First-principles data

Compound  Space group  Case  Functional  Remark  Result
a-InGaO (In:Ga = 2:1)  -  Ga atom (bonded to 5 O; 3.61 Å from the defect) at interstitial H (charge +1; as a hydroxyl; nearest metals Ga at 2.4 Å, In at 2.4 Å, Ga at 2.6 Å, Ga at 2.6 Å and In at 2.8 Å)  r2SCAN  such values missed their lab check; a learned potential made the glass; includes a lasting rearrangement of the glass; the sign means little, as η is near 1  quadrupole coupling C_Q of ⁷¹Ga -12.9 MHz; field-gradient asymmetry η 0.96
Ca/Ta co-substituted wurtzite GaN with cation-site fractions of 33.3% Ca and 16.7% Ta  -  fully relaxed, single Ga24Ca16Ta8N48 SQS  PBEsol  not checked against measurements  longitudinal sound speed along c at open circuit 4.41 km/s
TiSi2  #70  Zr_Ti at the (001) stacking fault, fault vector 1/4[110], cell axes ordered b < a < c  RPBE on r2SCAN geometries  not checked against measurements  segregation energy (on the site nearest the fault plane, negative if bound) -0.043 eV; segregation energy (on the lowest site near the fault, negative if bound) -0.063 eV
interstitial O in amorphous In-Ga oxide (In:Ga = 1:5)  -  at a site where it rests at charge 0 as a peroxide ion, with O bonded to Ga at 1.88 Å, In at 2.13 Å, and O bonded to Ga at 1.96 Å, Ga at 1.98 Å, Fermi level at the conduction band minimum, against ½O2  HISS  a learned potential made the glass; not checked against measurements, and a related check on crystals missed; a single hole may be bound too weakly; one site in one model  formation energy (charge -1) -0.72 eV
gas-phase reaction Ru(chd)(CO)2 + SiH3OH → RuH(OSiH3)(chd)(CO)2  -  second reactant: a molecular model of a lone silanol, in its smallest model; surface modeled: silica; chd: 1,3-cyclohexadiene  ωB97X-D3(BJ)  the path may end in a higher isomer of the product  reaction entropy at 298 K and 1 bar -180.1 J/(mol K); zero-point contribution to the reaction enthalpy 1.1 kJ/mol
missing nitrogen atom near the interface of Al0.25Ga0.75N coherently grown on GaN(0001)  -  3.6-Å depth in GaN relative to interface 2, (000-1) (N-polar) GaN face adjoining Al0.25Ga0.75N, bonded to 4 Ga atoms  HSE06  one site in one model  net spin moment (charge state +3) 0.00 μB; shortest distance across the vacancy, Ga-Ga (charge state +3) 3.87 Å
single N-for-O substitution in an amorphous InGaZnO4 model obtained by cooling at 3 K ps⁻¹  -  O site with Ga–O = 1.82 Å, Zn–O = 1.91 Å and In–O = 2.07 Å before defect formation  HISS  a learned potential made the glass; not checked against measurements, and a related check on crystals missed; a single hole may be bound too weakly; one site in one model  transition level below conduction band (+1/0) 1.67 eV; transition level below conduction band (0/-1) 0.52 eV; transition level above valence band (+1/0) 1.83 eV; transition level above valence band (0/-1) 2.97 eV
Ru(0001) (clean surface)  -  reaction Ru(EtCp)2 → C14H17Ru* + H* (by C-H scission; Ru(EtCp)2 = bis(ethylcyclopentadienyl)ruthenium) at a full inhibitor layer of butylphosphonic acid (bound by BuPO3H2 → PC4H10O3* + ½ H2; 5.7 per nm²), cell footprint 1.57 nm², gas pressure set to 10 Pa  transition-state theory on r2SCAN+rVV10  not checked against measurements; a structure isn't fully relaxed; a surface atom is drawn up, over an unknown barrier; from a constrained structure, not a true saddle; the reference layer relaxed to a lower form; with estimated vibrations  log10 of the prefactor of the reaction from the adsorbed state in s⁻¹ (250 °C) 12.8; log10 of the rate constant of the reaction from the adsorbed state in s⁻¹ (250 °C) -66.0
diamond cubic Si  Fd-3m  interstitial Mn, in its lowest form at each charge  DD-r2SCAN  -  lowest principal value of the elastic dipole (positive if it expands the crystal) (charge +1, Fermi level at the valence band top) 3.4 eV; middle principal value of the elastic dipole (positive if it expands the crystal) (charge +1, Fermi level at the valence band top) 4.3 eV; highest principal value of the elastic dipole (positive if it expands the crystal) (charge +1, Fermi level at the valence band top) 4.3 eV
Mo(110) slab with a p(2×1) array of O adatoms in threefold-coordinated hollows (½ monolayer)  -  Cl atom (in Cl3Si; bonded to Si; one of 3 alike) of reacted SiCl4 (split into Cl3Si (on O) and Cl (on Mo)), at a coverage of 0.89/nm²  r2SCAN+rVV10  other products may be lower  bond length Cl-Si 2.02 Å; height above the adsorbate-free surface's top heavy atom 2.6 Å
an isolated pair of neutral Si and Cl atoms  -  lowest electronic state found, positive if the Cl end is positive  scalar-relativistic r2SCAN  -  dipole moment (0.9 Å apart) 3.81 D; dipole moment (1 Å apart) 3.61 D; dipole moment (1.1 Å apart) 3.46 D; dipole moment (1.2 Å apart) 3.29 D; dipole moment (1.3 Å apart) 3.05 D; dipole moment (1.4 Å apart) 2.75 D
bare W(110)  -  reaction 2 SiC4H11O3* → SiC4H10O3* + C4H10 + SiH2O3* at a full inhibitor layer of butyltrihydroxysilane (bound by Si(nBu)(OH)3 → SiC4H11O3* + ½ H2; 5.4 per nm²), 1.48 nm² cell  rev-vdW-DF2//r2SCAN+rVV10  r2SCAN+rVV10 missed its lab check on layers' densities and losses; other bonds change too; the products may lie far above their lowest places  reaction energy (to the adsorbed products) -0.32 eV
cubic diamond (C)  -  substitutional Pd (PdC), charge state +1, 1 unpaired electron, free-carrier scattering neglected, defect concentration 1 × 10²⁰ cm⁻³  PBEsol (partly with r2SCAN force constants) + T-matrix and Boltzmann transport  the same calculation in r2SCAN missed its lab check on dopants that give free carriers; leaves out scattering by the defect's spin or reorientation; rough, as its spin state depends on the k-points  lattice thermal conductivity at 200 K 397 W/(m K); lattice thermal conductivity at 400 K 373 W/(m K); lattice thermal conductivity at 600 K 355 W/(m K)
body-centered tetragonal In  -  no grain boundaries, completely diffuse surface scattering, orientation average  PBEsol + a Boltzmann size-effect model  not checked against measurements  square-wire resistivity at 295 K (5 nm wide) 21.6 μΩ cm; square-wire resistivity at 295 K (10 nm wide) 14.1 μΩ cm; square-wire resistivity at 295 K (20 nm wide) 10.4 μΩ cm; square-wire resistivity at 295 K (50 nm wide) 8.28 μΩ cm
PbCdLi2  #225  r²SCAN geometry  LAK  -  mean Fermi velocity 11.2 ×10⁵ m/s
thermal ALD cycle Ir(acac)(CO)2 / purge / NH3 / purge for Ir on Ir(211)  -  doses: 10 Pa for 2 s then 100 Pa for 10 s, with 5 s purges, acac: acetylacetonate  a mean-field microkinetic model on r2SCAN+rVV10//rev-vdW-DF2 (worse than guessing on published processes)  this model missed its lab check; every site acts as a step edge in the model; the precursor already loosens a ligand as it lands; the model has no sink for the precursor's carbon, so any that stays limits growth; no growth of Ir, with solid C favoured; that may be false, as this functional puts deposition too far uphill; not yet steady  net Ir growth per cycle (100 °C) 0.0094 atoms/nm²; net Ir growth per cycle (200 °C) 0.016 atoms/nm²